DFT results

acetone adsorbed on bare monoclinic HfO2(-111) (molecular adsorption, coverage 0.76 nm⁻²) was studied in RPBE-D3//r²SCAN+rVV10 (remark: a bond of the surface opens), where its adsorption energy E_ads (negative = exothermic) equals -1.15 eV.
PH3 adsorbed on Si-terminated tetragonal MoSi2(112) was studied in rev-vdW-DF2 (remark: this method missed its lab check), where its E_ads (negative if bound) equals -0.61 eV.
Within r²SCAN, C on Si's site next to a vacancy of Si in alpha-quartz SiO2 [P3221] (charge -4, C1 symmetry) (remark: the structure may be metastable in r2SCAN) is found to have a d_min(C–O) at the defect of 1.202 Å and a total spin moment m_spin of 0 Bohr magnetons.
Within ωB97M-V/C-PCM//B3LYP-D4, Si nitride Si-N bond cleavage by NH2O⁻ (Si(OH)3-NHSiH3 cluster, aqueous phase) (associative attack at 1 molar etchant, with 3 more water molecules included explicitly) (remark: this method missed its lab check) is found to have a G_rel of the reactant complex (RC) at 25 °C, with the infinitely separated reactants set to zero of -28.4 kJ mol⁻¹, a ΔG of TS1 for Si-O bond formation at 25 °C with respect to the separate reactants of 14.2 kJ mol⁻¹, a free energy of intermediate 1 (adduct) at 25 °C with respect to the separated reactants of -11.2 kJ mol⁻¹, a free energy of the hydrogen-transfer transition state TS2 with respect to the isolated reactants at 25 °C of 31.9 kJ mol⁻¹, a Gibbs free energy change from the separated reactants to the second intermediate, an adduct, at 25 °C of 25.3 kJ mol⁻¹ and a product-complex free energy at 25 °C, referenced to the free reactants of -38.8 kJ mol⁻¹.
A C atom (bonded to 3 H and Si; one of 3 alike) of intact adsorbed SiMe3(NEt2) on clean Ru(0001) surface (areal coverage of 0.99 per square nanometer) was studied in r²SCAN+rVV10, where its bond length d(C-H) equals 1.09 Å, its bond length d(C-Si) equals 1.88 Å and its vertical position with respect to the top non-H surface atom prior to adsorption equals 5.4 Å.
gaseous Ni(EtCp)(OH)⁺ (doublet, cation of: (ethylcyclopentadienyl)(hydroxo)nickel) was studied in ωB97X-D3(BJ), where its q_Hirshfeld(Ni) equals 0.41 e, its sum of Hirshfeld atomic charges over the ethylcyclopentadienyl ligand equals 0.69 e, its charge on the hydroxy group from Hirshfeld population analysis equals -0.11 e, its Hirshfeld ρs(Ni) equals 1.08, its Hirshfeld spin population on the ethylcyclopentadienyl ligand equals -0.33 and its Hirshfeld spin density on the hydroxide ligand equals 0.25.
Within r²SCAN ΔSCF, O at the C position neighboring O at the C position in 4H-SiC [P6_3mc] (4H polytype, charge +2, on the C site with 4 Si at 1.88 to 1.90 Å, atom: O with 3 Si at 1.80 to 1.83 Å, part of the defect) (remark: such values missed their lab check) is found to have an O 1s binding energy minus that of oxygen substituting for carbon in charge state +2 of -0.59 eV, an O 1s BE shift due to initial-state effects, relative to the O-on-C defect at q = +2 of -1.07 eV and an O 1s XPS shift due to final-state effects (referenced to oxygen substituting for carbon in the +2 charge state) of 0.48 eV.
H-passivated Si(111) (one H per top Si atom) in which 7.8 H/nm² have been swapped for Br (cell area 1.15 nm²) was studied in r²SCAN+rVV10, where its N_broken (back bonds, per cell) equals 0.0.
Within a collision-limit estimate on PBE0-D3(BJ), the gas-phase reaction TiF4(thf) → TiF4 + THF (thf: tetrahydrofuran) (remark: not checked against measurements) is found to have a log10 of the upper-bound first-order rate constant (s⁻¹) in the high-pressure limit at 200 °C of 11.1, a log10 of the upper-bound first-order rate constant (s⁻¹) in the high-pressure limit at 300 °C of 12.3 and a log10 of the upper-bound first-order rate constant (s⁻¹) in the high-pressure limit at 400 °C of 13.1.
the reaction Mo(CH2CHCH2)Cp(CO)2* → Mo(CH2CHCH2)(CO)2* + (Cp)* on Mo(110) precovered with 2.9 CH2CHCH2 per nm² (A = 1.75 nm²) was studied in optB88-vdW//rev-vdW-DF2 (remark: the same calculation in rev-vdW-DF2 missed its lab check on clean surfaces' barriers; the layer rearranges into a higher form than its reference, and a lower one may exist; the search may have missed a lower arrangement of the layer; a lower path may have been missed; only an estimate, as no saddle converged; DFT didn't follow the whole path), where its transition-state level on the energy profile, with the gas-phase reactant as zero equals 0.54 eV.
Within LAK, Sr3Hg2 [P4/mbm] (structure optimized with r2SCAN) (remark: a lower, magnetic state may exist) is found to have a Fermi velocity averaged over the Fermi surface of 4.11 ×10⁵ m/s.
Within r²SCAN, Mn on Nb's site at the top of the slip by 1/2[1-11] on (110) in Nb [Im-3m] is found to have a m_Mn at the fault-plane nearest site of 3.35 Bohr magnetons and a local magnetic moment on Mn in the bulk-like region away from the fault of 3.36 Bohr magnetons.
*H2O + *F → *HF + *OH on Ir(111) was studied in rev-vdW-DF2 (remark: not checked against measurements), where its energy change of the surface reaction, each species adsorbed on its own equals 0.31 eV.
The band of the bend of OH bonded to two Al (the 3rd highest in wavenumber of 3 such; one mode per cell) at the reacting site before the step O-H* + SiMe2(NMe2)2 → O-SiMe2(NMe2)* + HNMe2 on (0001)-oriented α-Al2O3 with a hydroxylated surface (15.3 bridging OH sites/nm²) (simulation cell of 1.4 nm²) was studied in r²SCAN+rVV10 (remark: not checked against measurements; less sure, as it couples to atoms that were held), where its infrared intensity I⊥ (per cell, field perpendicular to the surface plane) equals 4.9 km/mol.
the gas-phase dissociative ionization e⁻ + TaCl4(dmp) → TaCl4 + dmp⁺ (rearranged) + 2 e⁻ (dmp: 3-dimethylaminopropyl) was studied in PBE0-D3(BJ)//ωB97X-D3(BJ) (remark: not checked against measurements), where its thermochemical threshold Eth(0 K) equals 8.16 eV.
An O atom (bonded to 3 Ga; 3.03 Å from the defect) at an O vacancy holding one H (charge +1; as H on metal; the missing O was bonded to 1 In and 2 Ga; nearest metals Ga at 1.8 Å, Ga at 2.2 Å, In at 2.5 Å, Ga at 2.8 Å and In at 3.6 Å) in amorphous InGaO_x (In/Ga = 1/1) was studied in HSE06 on r²SCAN geometries (remark: such values missed their lab check; a learned potential made the glass), where its ¹⁷O QCC (C_Q) equals 4.14 MHz.